NiRuAl2 (P4/mmm); r²SCAN; atomic volume 12.6 Å^3/atom
LaYAl2O6 (R32); r2SCAN+D3(BJ); atomic volume 10.4 Å^3/atom